rMS-RPBEl gives the (010) surface plane of Ag₂GeHgS₃Se [Cm] (15.9 Å thin film) an ionization energy of 5.9 eV.

MS0 predicts that the (001) surface plane of scandium cobalt tin germanide (ScCo₄Sn₂Ge₄) [I-42m] (12.4 Å thin film) (remark: doubtful: it includes the strain energy of another functional's geometry) has a surface formation energy of 1.4 J m⁻².

DFT (LDA) predicts that MgCd3O4 [Pmmm] (remark: doubtful: it includes the strain energy of another functional's geometry) has a heat of formation of -1.6 eV per atom.

SevenNet-l3i5 (machine-learned potential) predicts that a neutral Zn vacancy (site 3 of 4) in MgZn7O8 [C2] (32-atom cell, from the pure elements) has a defect formation energy of 5.2 eV.